Calculated properties

HSE06 hybrid DFT predicts that CaPbF4 (space group Fd-3m) has a static dielectric constant of 18.0.
r2SCAN meta-GGA gives NaBiSe2 (space group C2/c) an electronic permittivity of 11.62, a lowest optical vibration at Γ of 43 cm⁻¹, a highest vibration at Γ, with the longitudinal shift of 191 cm⁻¹ and a mean frequency of the polar vibrations of 74 cm⁻¹.
r2SCAN meta-GGA predicts that Cs<sub>2</sub>Pt<sub>3</sub>Pb<sub>2</sub> (space group R-3m, #166) has a net magnetic moment of 0.00 μB/atom.
r²SCAN+rVV10 predicts that BaZr<sub>2</sub>Se<sub>4</sub> (space group P2<sub>1</sub>/m, #11) has a volume of 28.0 Å³/atom.
r2SCAN meta-GGA predicts that LiCu<sub>3</sub>Ti<sub>5</sub>O<sub>6</sub> (space group I4mm, #107) (remark: the magnetic order is undecided) has a largest atomic moment of 0.42 μB, a magnetisation of 0.00 T, a size of the spin polarisation at Fermi level of 0.0 % and a lead of parallel spins over the best other order of -10 meV per magnetic atom.
r2SCAN meta-GGA gives CaZn4O5 (space group I-4) a hole mass in the heaviest direction of 2.808 mₑ and a holes' distance to the next band at their edge of 0.00 eV.
r2SCAN meta-GGA gives Na<sub>2</sub>CoNiGe<sub>2</sub> (space group P-4m2, #115) a net magnetic moment of 0.00 μB/atom.
r²SCAN+rVV10 predicts that KLiBe<sub>2</sub>F<sub>6</sub> (space group I4<sub>1</sub>/a, #88) has a formation energy of -3.40 eV/atom.
r2SCAN meta-GGA predicts that Mg<sub>2</sub>Pt (space group P4/nmm, #129) has a net magnetic moment of 0.00 μB/atom.
r2SCAN meta-GGA predicts that RbMoO<sub>3</sub>Cl (space group Cm, #8) has a net magnetic moment of 0.00 μB/atom.
r2SCAN meta-GGA gives BaSrTi<sub>2</sub>O<sub>6</sub> (space group Cm, #8) a largest coupling of a shear thickness vibration of 77.4 %, a largest transverse coefficient e31,f of a clamped film of 15.18 C/m² and a largest harvesting figure e31,f²/ε of 101.0 GPa.
r²SCAN+rVV10 predicts that SrThBr<sub>6</sub> (space group Pmma, #51) has a density of 5.57 g/cm³, an energy above competing phases of 32 meV/atom and a cohesive energy of 4.26 eV/atom.
vdW-DF-cx gives SrPbS2 (space group R-3m) a density of 5.61 g/cm³.
r2SCAN meta-GGA gives RhPb (space group P6<sub>3</sub>/mmc, #194) a net magnetic moment of 0.00 μB/atom.
r²SCAN+rVV10 predicts that MoTcTe<sub>2</sub> (space group P-6, #174) has a volume of 26.6 Å³/atom.
r²SCAN, static, by perturbation theory gives VBO4 (space group I-4) a powder-averaged static d of 7.15 pm/V and a largest static d for like polarisations of 9.77 pm/V.